crystal; space group; case; theory; volume per atom [Å3/atom]
Ru₂Co₂Ni; P2/m, no. 10; (001) in-plane biaxial strain of -3%; r2SCAN; 11.6
ordered LiBa₀.₅Ca₀.₅Bi; P-3m1, no. 164; -; vdW-DF3-opt2; 28.8